{"compound": "low-density a-SiO₂", "system": "one Ar atom, at one cell's lowest site, centred 3.45 Å from the nearest atom of the undisturbed glass, closest contact Ar to O 3.46 Å", "method": "rev-vdW-DF2 on r2SCAN+rVV10 geometries", "remark": "not checked against measurements; the glass is a bond-switching model", "solution energy (from the free gas, negative if bound) [eV]": -0.24}